Computed values

Compound, Space group, Theory, Mass per unit volume [g/cm^3], E_hull (compound itself excluded from the hull) [meV per atom], E_coh [eV per atom], DOS at EF [per eV per atom]
CoPtBe₂, "I4/mmm, No. 139", DFT-r2SCAN, 11.39, 23, 5.03, 0.27
Ti₂NiP₂, "P2₁/m, No. 11", DFT-r2SCAN, 5.22, 53, 5.31, 0.60